crystal & symmetry & system & functional & remark & formation energy E$_{f}$ [eV] \\
\hline
Ba2OI2 & Ibam & neutral I vacancy, 30-atom cell, from the pure elements & r2SCAN+D4 & doubtful: it includes the strain energy of another functional's geometry & 4.06 \\
cubic ordered Cs$_{0.25}$K$_{0.75}$Cl & Pm$\bar{3}$m & neutral potassium monovacancy (VK), 32-atom cell, from the pure elements & MACE-MPA-0+D3(BJ) (machine-learned potential) & - & 3.20 \\
hexagonal Ba$_{2}$Li$_{2}$CS & P$\bar{6}$m2 & neutral sulfur monovacancy (VS), 24-atom cell, from the pure elements & PET-OMat-S (machine-learned potential) & - & 4.49 \\
tetragonal chromium disilicide & I4/mmm & neutral chromium monovacancy (VCr), 27-atom cell, Cr-rich & PET-OMat-S (machine-learned potential) & - & 3.34 \\
Mo4STe7 & P3m1 & neutral Cu interstitial, 36-atom cell, from the pure elements & SevenNet-l3i5 (machine-learned potential) & doubtful: it includes the strain energy of another functional's geometry & 0.69 \\
tetragonal Li$_{4}$Na$_{2}$HgPb intermetallic & P4/mmm & neutral lithium on the mercury site (LiHg), 32-atom cell, from the pure elements & PBEsol & - & 1.03 \\
tetragonal Ga$_{2}$S$_{2}$Te & I4$_{1}$md & neutral lithium in an interstitial position (Li$_\text{i}$), 30-atom cell, from the pure elements & PBE & doubtful: it includes the strain energy of another functional's geometry & -0.16 \\
rhombohedral AuCuSn$_{2}$ intermetallic & R3 & neutral copper monovacancy (VCu) (site 2 of 3), 24-atom cell, from the pure elements & SCAN & doubtful: it includes the strain energy of another functional's geometry & 0.51 \\
trigonal Rb$_{3}$As$_{5}$O$_{9}$ & P31m & neutral rubidium monovacancy (VRb), 34-atom cell, from the pure elements & SevenNet-0 (machine-learned potential) & - & 2.99 \\
monoclinic barium bismuth tantalum oxide (Ba$_{2}$BiTaO$_{6}$) & Pm & neutral barium monovacancy (VBa), 30-atom cell, from the pure elements & MACE-MPA-0 (machine-learned potential) & - & 5.07 \\
YSc2InN4 & I-4m2 & neutral In vacancy, under -0.75% of biaxial strain in the (001) plane, 40-atom cell, from the pure elements & r2SCAN & - & 4.79 \\
monoclinic In$_{2}$GeSiO$_{7}$ & Cm & neutral lithium in an interstitial position (Li$_\text{i}$), 33-atom cell, from the pure elements & SevenNet-l3i5 (machine-learned potential) & - & -1.23 \\
monoclinic tin niobium vanadium sulfide (SnNbVS$_{6}$) & Cm & neutral sulfur monovacancy (v$_\text{S}$) (next to 2 Sn and 1 V), 27-atom cell, from the pure elements & r2SCAN+D3(BJ) & doubtful: it includes the strain energy of another functional's geometry & 1.35 \\
triclinic SnPbSi$_{10}$Ge$_{12}$ & P1 & neutral silicon monovacancy (VSi) (site 6 of 10), 24-atom cell, from the pure elements & PBE & - & 2.06 \\
orthorhombic ordered Ge$_{0.875}$Si$_{0.125}$ & Cmm2 & neutral oxygen in an interstitial position (O$_\text{i}$), 32-atom cell, Ge-rich & PBE & doubtful: it includes the strain energy of another functional's geometry & -1.91 \\
LiZnPS4 & I-4 & neutral Li interstitial, 35-atom cell, from the pure elements & MACE-MPA-0 (machine-learned potential) & - & -1.71 \\